First-principles data

r2SCAN on HSE06 geometries gives a defect pair of the copper interstitial and an yttrium-on-hafnium substitution (Cuᵢ–Y_Hf) in monoclinic hafnium(IV) oxide (P2₁/c) (charge -1, spin 1/2, about C1 symmetry, nucleus: O with 4 Hf at 2.10 to 2.32 Å, 2.88 Å from the atom with the most spin) (remark: this charge is never the stable one; in a test radical the isotropic part was over 25% off the all-electron value) an isotropic ¹⁷O hyperfine coupling a of -19.4 MHz and an axial ¹⁷O hyperfine coupling b (A∥ = a + 2b) of -7.53 MHz.
r2SCAN+rVV10 gives an O atom (bonded to P of the surface; accepting an H bond from O) of reacted H2O2 (split into O (on P) and H2O (on In)) on bare InP(110) (coverage 0.68 per nm²) (remark: other products may be lower) a bond length O-P (to the surface) of 1.54 Å, a hydrogen-bond length from H to its acceptor (accepted from O) of 1.55 Å and a height above the adsorbate-free surface's top heavy atom of 0.9 Å.
rev-vdW-DF2 predicts that a bilayer of H-MoSeTe (Se-Mo-Te from the bottom) on H-MoSeTe (Te-Mo-Se from the bottom) in AbA CbC stacking (registry given bottom first, anions in caps) (remark: not checked against measurements) has a valence band maximum relative to the vacuum above of -4.361 eV and a conduction band minimum relative to the vacuum above of -3.752 eV.
HSE06 on r2SCAN+rVV10 geometries predicts that the P42/nmc tetragonal modification of Hf₀.₅Zr₀.₅O₂ (epitaxial constraint: polar phase (101), biaxial strain +3%, orientation of lowest energy for this phase, 1 SQS, Hf₁₆Zr₁₆O₆₄) (remark: not checked against measurements; the tetragonal cell is distorted, and is tetragonal only on average) has a highest filled level relative to the polar Pca21 film's (aligned at the anions) of -0.17 eV and a lowest empty level relative to the polar Pca21 film's (aligned at the anions) of 0.14 eV.
r2SCAN on r2SCAN+rVV10 geometries gives a surface Co atom (bonded to 9 Co, and to Cl and W of the adsorbate; level with the adsorbate-free surface's top heavy atom; one of 3 alike) beside the adsorbed product of the step WCl5 → WCl4* + Cl* on bare Co(0001) (coverage 1.19 per nm²) (remark: the program warned about the relaxation's electronic state; the product may have lower forms) a Bader charge of Co (ground state) of 0.06 e, a Bader charge of Co (with the core hole, counting its charge) of -0.04 e, a local spin moment of Co (ground state) of 1.74 μB and a local spin moment of Co (with the core hole) of 0.44 μB.
r2SCAN+rVV10 predicts that HfS₂:Nb (space group P-3m1) with Nb substituting 11.1% of Hf, [Nb_Hf] = 1.7×10²¹ cm⁻³ (bulk, supercell model with neutral dopants, fixed undoped r2SCAN+rVV10 lattice, Wyckoff site symmetry -3m) (remark: not checked against measurements) has a mean nearest-neighbor distance of Nb of 2.510 Å, a displacement of Nb from the lattice site of 0.00 Å, a magnetic moment per dopant of 1 μB and a mean nearest-neighbor distance of the replaced atom in the undoped host of 2.539 Å.
rev-vdW-DF2 gives the reaction SiHCl3* → SiCl3* + H* on Si-terminated tetragonal MoSi2(112) precovered with 3.6 (Cp) per nm² (1.65 nm² cell) (remark: the barrier may be too high, as the path starts above the reactants' lowest state; the layer rearranges into a higher form than its reference, and a lower one may exist; the search may have missed a lower arrangement of the layer; the barrier may be too low, as DFT didn't follow the whole path) a Si-H distance in the transition state (breaking bond) of 2.27 Å, a magnitude of the transition state's imaginary frequency (rigid slab) of 152 cm-1, a net Bader charge on the adsorbate in the transition state of -0.66 e and a zero-point correction to the forward barrier of -0.13 eV.
HSE06 hybrid DFT gives a defect pair of a zinc antisite on the gallium site and a lithium-on-zinc substitution (ZnGa–LiZn) in indium gallium zinc oxide (P2/m) (row-ordered Ga/Zn, q = +1, S = 3/2, approximately C1 symmetry) a net spin on all the Ga atoms of -0.04 electrons, a net spin on all the In atoms of -0.01 electrons, a net spin on all the Li atoms of -0.01 electrons, a net spin on all the O atoms of 3.03 electrons and a net spin on all the Zn atoms of 0.03 electrons.